Calculated properties

Within r2SCAN+rVV10, rhombohedral Cs4Ce3PuSe8 in R-3m is found to have a magnetization M of 0.38 μB per atom.
monoclinic SrCu2(TeO3)2Cl2 in P21 was studied in r2SCAN+U, where its magnetization M equals 0.00 μB per atom.
rhombohedral V3Ru4Cu in R-3m was studied in r²SCAN, where its magnetization M equals 0.00 μB per atom.
Within r²SCAN, SnV3S6 in P63/mcm is found to have a magnetization M of 0.00 μB per atom.
monoclinic NiRuRh in C2/m was studied in r²SCAN, where its magnetization M equals 0.00 μB per atom.
tetragonal Cs3OsF7 in P4/mbm was studied in r²SCAN, where its magnetization M equals 0.18 μB per atom.
Within r²SCAN, tetragonal Ce3Mn2N6 in I4/mmm is found to have a magnetization M of 0.00 μB per atom.
Within r²SCAN, hexagonal HfMnGe in P-62m is found to have a magnetization M of 0.94 μB per atom.
Within r²SCAN, rhombohedral KRhF6 in R-3m is found to have a magnetization M of 0.00 μB per atom.
Within r2SCAN+U, tetragonal Ce2O2BrCl in P4mm is found to have a magnetization M of 0.33 μB per atom.
CoPdO3 in R-3 was studied in r2SCAN+U, where its magnetization M equals 0.00 μB per atom.
Within r2SCAN+U, tetragonal Cs2PuBr2Cl4 in I4/mmm is found to have a magnetization M of 0.00 μB per atom.
Within r2SCAN+rVV10, KCuPu2Te4 in Cmcm is found to have a magnetization M of 0.00 μB per atom.
orthorhombic Ca3Mn2O7 in Cmcm was studied in r2SCAN+U, where its magnetization M equals 0.00 μB per atom.
triclinic Na2Cu2NpTe4 in P-1 was studied in r2SCAN+rVV10, where its magnetization M equals 0.00 μB per atom.
MoFe2 Laves phase in P63/mmc was studied in r²SCAN, where its magnetization M equals 1.79 μB per atom.
hexagonal Sc6CrGa2 in P-62m was studied in r²SCAN, where its magnetization M equals 0.13 μB per atom.
Within r²SCAN, Fe3Pd12Pt in P4/mmm is found to have a magnetization M of 0.91 μB per atom.
Within r²SCAN, tetragonal Sr3Ga2 in P4/mbm is found to have a magnetization M of 0.08 μB per atom.
Within r²SCAN, hexagonal UPt3 in P63/mmc is found to have a magnetization M of 0.47 μB per atom.
RbPuTe4 in P4/nbm was studied in r2SCAN+rVV10, where its magnetization M equals 0.00 μB per atom.
Within r2SCAN+U, monoclinic RaCuFeF7 in C2 is found to have a magnetization M of 0.00 μB per atom.
Within r2SCAN+U+rVV10, monoclinic Rb2CdFeCl6 in C2/m is found to have a magnetization M of 0.00 μB per atom.
LiBaF4 in P-1 was studied in r²SCAN, where its magnetization M equals 0.17 μB per atom.